Ti vacancy in BaTi2O5 (space group Pnma) (site 4c at 0.15 0.25 0.59) was studied in r2SCAN with HSE06 band edges (remark: further charges may be stable), where its number of unpaired spins in charge state -3 equals 1 and its number of unpaired spins in charge state -4 equals 0.00.